First-principles data

| compound | case | functional | remark | result |
|---|---|---|---|---|
| elementary step CCCCC* + * → CCCC* + C* on Rh(111) | - | optB88-vdW//rev-vdW-DF2 | the same calculation in rev-vdW-DF2 missed its lab check | reaction barrier measured from the adsorbed reactant 1.17 eV |
| the reaction MoOF3* → MoF3* + O* on Mo(110) | - | rev-vdW-DF2 | this method missed its lab check; the saddle has no imaginary mode on a rigid slab; an earlier saddle may be higher | reaction barrier measured from the adsorbed reactant 0.38 eV |
| Ru(c-C(CHCH3)CHCHCHCH)* → Ru* + c-C(CHCH3)CHCHCHCH* on Ru(0001) | - | r2SCAN+rVV10//rev-vdW-DF2 | the same calculation in rev-vdW-DF2 missed its lab check; the barrier may be too low, as DFT didn't follow the whole path | reaction barrier measured from the adsorbed reactant 0.44 eV |
| the reaction BN* → B* + N* on Ir(211) | - | r2SCAN+rVV10//rev-vdW-DF2 | the same calculation in rev-vdW-DF2 missed its lab check; the barrier may be too low, as DFT didn't follow the whole path | reaction barrier measured from the adsorbed reactant 1.29 eV |
| the reaction SiH3Cl* → SiH2Cl* + H* on Si-terminated hexagonal MoSi2(10-11) | - | r2SCAN+rVV10//rev-vdW-DF2 | the same calculation in rev-vdW-DF2 missed its lab check; the saddle is mainly another motion than the bond's breaking; further bonds break past the saddle | reaction barrier measured from the adsorbed reactant 0.25 eV; apparent activation barrier, referenced to the gas-phase reactant -0.09 eV |
| reaction Ni(iPr-dad)2* → Ni(CH3CH(CH3)NCHCHNC(CH3)CH3)(iPr-dad)* + H* on Ni/Si-terminated NiSi(111) | iPr-dad: 1,4-diisopropyl-1,4-diazabutadiene | optB88-vdW//rev-vdW-DF2 | the same calculation in rev-vdW-DF2 missed its lab check | reaction barrier measured from the adsorbed reactant 0.53 eV; apparent activation barrier, referenced to the gas-phase reactant -1.52 eV |
| reaction AlH2(acac)* → AlH(acac)* + H* on Al/Co-terminated CoAl(110) | acac: acetylacetonate | RPBE//rev-vdW-DF2 | - | reaction barrier measured from the adsorbed reactant 0.03 eV; apparent activation barrier, referenced to the gas-phase reactant -2.49 eV |
| dissociation of adsorbed SiClOCH(CH3)2 into adsorbed SiOCH(CH3)2 and adsorbed Cl on the Si-terminated (021) surface of C49-TiSi2 (indexed with a < c < b) | - | r2SCAN+rVV10//rev-vdW-DF2 | the same calculation in rev-vdW-DF2 missed its lab check; the surface itself rearranges; the barrier may be too low, as DFT didn't follow the whole path | reaction barrier measured from the adsorbed reactant 0.34 eV |
| CHCHCHCHCC(ad) → CCHCHCHCC(ad) + H(ad) on β-Mo2N(001) (Mo/N-terminated) | - | rev-vdW-DF2 | this method missed its lab check | reaction barrier measured from the adsorbed reactant 0.57 eV |
| loss of one F atom from adsorbed SiF2 to the surface, forming SiF* and F*, on Si-terminated Mo3Si(110) | - | rev-vdW-DF2 | this method missed its lab check | reaction barrier measured from the adsorbed reactant 0.60 eV; apparent activation barrier, referenced to the gas-phase reactant -1.35 eV |
| H-transfer step from adsorbed CH3N(CH3)CHCN(CH3)CH3 to the Co(0001) surface, CH3N(CH3)CHCN(CH3)CH3* → CH3N(CH2)CHCN(CH3)CH3* + H* | - | RPBE//rev-vdW-DF2 | - | reaction barrier measured from the adsorbed reactant 1.08 eV |
| scission of CH2CHC* into CHCHC* and H* on the (011) face of PtSi terminated by Si (axes b < a < c) | - | r2SCAN+rVV10//rev-vdW-DF2 | the same calculation in rev-vdW-DF2 missed its lab check | reaction barrier measured from the adsorbed reactant 1.56 eV |
| Si-transfer step from adsorbed SiCH3 to the W(110) surface, SiCH3* → CH3* + Si* | - | optB88-vdW//rev-vdW-DF2 | the same calculation in rev-vdW-DF2 missed its lab check | reaction barrier measured from the adsorbed reactant 1.21 eV |
| *SiBr2I → *SiBrI + *Br on t-WSi2(112) (tetragonal phase, Si-terminated) | - | rev-vdW-DF2 | this method missed its lab check; the saddle is mainly another motion than the bond's breaking | reaction barrier measured from the adsorbed reactant 0.05 eV |
| surface dissociation step Al(CH3)Cl* + * → Al(CH3)* + Cl* on Al/Rh-terminated RhAl(110) | - | rev-vdW-DF2 | this method missed its lab check | reaction barrier measured from the adsorbed reactant 0.08 eV |
| reaction Nb(N(CH3)2)2* → Nb(CH3NCH2)(N(CH3)2)* + H* on Si-terminated NbSi2(10-12) | - | r2SCAN+rVV10//rev-vdW-DF2 | the same calculation in rev-vdW-DF2 missed its lab check | reaction barrier measured from the adsorbed reactant 1.19 eV |